Compound & System & Theory & Remark & Energy to move a solute from a substitutional site in bulk Al$_{3}$Sc to the Al$_{3}$Sc fracture surface (negative if bound) [eV] \\
\hline
S replacing Al at the coincidence heterointerface of Al$_{3}$Sc(111) and the Ti-terminated (111) face of TiN & A = 0.87 nm² per solute, coincidence lattice of 1:4 surface meshes, azimuthal rotation 0°, TiN strained by -3.4% and -3.4% & r2SCAN & not checked against measurements; an idealized interface, with no sites tried inside the TiN; the conductor would break within itself first & -1.89 \\
Cu substituting for Sc at the coincidence interface of Al3Sc(111) with two sheets of graphene & one solute atom per 0.87 nm², matched at 3:16 surface cells, rotated by 30°, graphene strained by 1.8% and 1.8% & r2SCAN+rVV10 & not checked against measurements; an idealized interface, with no sites tried inside the graphene & -0.60 \\